Compound & Symmetry & Functional & Long-wavelength index of refraction & ε_∞ & Refractive index at a wavelength of 589 nm & Optical birefringence (λ → ∞) & Birefringence Δn at 589 nm & Reciprocal dispersive power \\
\hline
C9H8N4 & P42/n, No. 86 & r2SCAN+rVV10 shifted to the HSE06 gap & 1.63 & 2.65 & 1.65 & 0.027 & 0.028 & 49 \\